α-cristobalite SiO2(101) with 4.9 single silanols per nm², reaction Y-O-H* + SiH3(NiPr2) → Y-O-SiH3* + HNiPr2 (next cycle's ligand exchange; following O-H* + YCp3 → O-Y(C5H5)2* + CpH and then O-Y(C5H5)2* + H2O → O-Y(C5H5)(OH)* + CpH and then O-Y(C5H5)(OH)* + H2O → O-Y(OH)2* + CpH; the grafted Y is bonded to three O and one OH of the surface), 1.63 nm² cell / transition-state theory on r2SCAN+rVV10 (remark: this method missed its lab check on barriers; a barrierless path may exist; a surface group had already gained or lost an atom, unlike in the equation; the reference surface relaxed to a lower form; the starting fragment isn't quite the equation's) / base-10 log of the elementary-step rate constant, in s⁻¹, from the adsorbed initial state at 100 °C 6.8 / base-10 log of the elementary-step rate constant, in s⁻¹, from the adsorbed initial state at 200 °C 8.2 / base-10 log of the elementary-step rate constant, in s⁻¹, from the adsorbed initial state at 300 °C 9.0 / base-10 log of the elementary-step rate constant, in s⁻¹, from the adsorbed initial state at 400 °C 9.6